Computed values

β-Si3N4(10-10) with 4.5 NH2 and 4.5 NH per nm², O atom (in O2; bonded to O; accepting an H bond from N) of reacted O3 (split into H2NO (with NH2 from the slab, with no bond to the surface) and O2 (on Si)), coverage 0.76 per nm² by r2SCAN+rVV10 (remark: other products may be lower) -> bond length O-O 1.41 Å, hydrogen-bond length from H to its acceptor (accepted from N) 2.20 Å, height above the adsorbate-free surface's top heavy atom 0.4 Å
(0001) face of hexagonal-phase La2O3 after hydroxylation, with OH at an areal density of 10.0 nm⁻², O atom (in HO2; bonded to O, and to 3 La of the surface) of the adsorbed product of the step OH* + H2O2 → OOH* + H2O, coverage = 0.83/nm2 by r2SCAN+rVV10 (remark: one of several forms of this termination; the surface is metastable, as it has a lower form; the product may have lower forms) -> bond length O-O 1.47 Å, shortest bond length O-La (to the surface) 2.56 Å, longest bond length O-La (to the surface) 2.74 Å, height above the adsorbate-free surface's top heavy atom -0.3 Å